Task: estimate the PBE result for cubic zirconia.
Answer: conduction-band effective mass 0.82 m_0